First-principles data

1. GeS<sub>2</sub> (I-42d): derived from AMSET without the carriers' screening of phonons (r²SCAN's bands fitted to HSE06's, with spin-orbit coupling), and from the phonons' Boltzmann equation (r²SCAN) peak n-type ZT at 300 K with the calculated lattice thermal conductivity 0.0242